Formula	Symmetry	Method	Remark	ω_max(Γ) [cm^-1]
AlInO4Zn	Cmcm	HSE06 hybrid DFT	without LO-TO splitting	792